{"formula": "BaAg2AsTe4", "sg": "I222", "xc": "r2SCAN+rVV10", "lightness (L*)": 66, "CIE 1976 a* coordinate": 5, "CIELAB yellow-blue coordinate b*": 4, "C* (CIELAB color)": 6}